cuprite (Cu₂O), (111)-oriented surface, 7.3 Å film by DFT-PBEsol → surface energy σ 0.9 J/m^2